Calculated properties

Compound; Space group; System; Method; Remark; Result
Rh2RuAl4 intermetallic; R3m; +2% equibiaxial strain in (0001); DFT-r2SCAN; doubtful: the average over energy may be far from the value at the Fermi level itself, and can even change the other way; mean density of states in a window of roughly ±0.2 eV centred on EF 0.688 states/eV per atom
Pd3In4 intermetallic; C2/m; -; DFT (LDA); -; mean density of states in a window of roughly ±0.2 eV centred on EF 0.403 states/eV per atom
tantalum selenide TaSe2; Fmm2; -1% equibiaxial strain in (010); optB86b-vdW; -; "mean density of states in a window of roughly ±0.2 eV centred on EF 0.807 states/eV per atom; mean Fermi velocity ⟨vF⟩ 2.633 10⁵ m/s"
1T-PdSe2; P-3m1; 1T-type starting structure, octahedral coordination; DFT-r2SCAN; -; "mean density of states in a window of roughly ±0.2 eV centred on EF 0.382 states/eV per atom; mean Fermi velocity ⟨vF⟩ 5.447 10⁵ m/s"
yttrium platinum boride Y2Pt6B; Fm-3m; in the Sc2Pt6B lattice; DFT-HSE06; -; "mean density of states in a window of roughly ±0.2 eV centred on EF 0.600 states/eV per atom; C11 254.7 GPa; C12 269.6 GPa; C44 -136.3 GPa"
cobalt rhodium chloride CoRhCl6; R-3; at p = 3 GPa; DFT (LDA); -; "mean density of states in a window of roughly ±0.2 eV centred on EF 1.125 states/eV per atom; spin polarisation of the electronic states near the Fermi level -27.51 %; maximum spin magnetic moment on a single atom 2.194 μ_B"
MgZr3Pt2 intermetallic; P4/mmm; -; MS-PBEl; -; mean density of states in a window of roughly ±0.2 eV centred on EF 0.907 states/eV per atom
HgBiSb; C2/m; -; DFT-PBEsol; -; mean density of states in a window of roughly ±0.2 eV centred on EF 0.343 states/eV per atom